Computed values

Within r²SCAN, B for Si in plane 1 (site 3, with 3 Ti and 3 Si as neighbours) at a contact of amorphous Ti0.50Si0.50 on Si, sample 23 is found to have a ΔV (doped − undoped) of -7.33 Å³, a residual energy (dopant removed) of 0.00053 eV and an abs(ΔV) remaining after removal of the dopant of 0.083 Å³. Within r²SCAN, wide sample 6 of the contact of amorphous Ti0.50(Si,Ge)0.50 on Si0.5Ge0.5 with Ge replaced by P at plane 4, site 6 (2 Ge and 2 Si neighbours) is found to have a ΔV (doped − undoped) of 0.494 Å³, a residual energy (dopant removed) of 0.0019 eV and an abs(ΔV) remaining after removal of the dopant of 0.34 Å³. Within r²SCAN, a-Ti0.50Si0.50/Si interface model 14 with As_Si in plane 5 (site 1, 4 Si in the first shell) is found to have a ΔV (doped − undoped) of 1.93 Å³, a residual energy (dopant removed) of 0.00053 eV and an abs(ΔV) remaining after removal of the dopant of 0.12 Å³. B for Ge in plane 3 (site 3, with 2 Ge and 2 Si as neighbours) at a contact of amorphous Ti0.62(Si,Ge)0.38 on Si0.5Ge0.5, sample 1 was studied in r²SCAN, where its ΔV (doped − undoped) equals -13.1 Å³, its residual energy (dopant removed) equals 0.0012 eV and its abs(ΔV) remaining after removal of the dopant equals 0.34 Å³. In replacing Ge at site 6 of an amorphous Ti0.33(Si,Ge)0.67 film in contact with Si0.5Ge0.5 (sample 3, coordination: 3 Ti, 1 Ge, 2 Si) was studied in r²SCAN, where its ΔV (doped − undoped) equals -0.210 Å³, its residual energy (dopant removed) equals 0.00018 eV and its abs(ΔV) remaining after removal of the dopant equals 0.10 Å³. P for Si in plane 2 (site 2, with 4 Si as neighbours) at a contact of amorphous Ni0.50Si0.50 on Si, sample 2 was studied in r²SCAN, where its ΔV (doped − undoped) equals -1.38 Å³, its residual energy (dopant removed) equals 0.0035 eV and its abs(ΔV) remaining after removal of the dopant equals 0.091 Å³.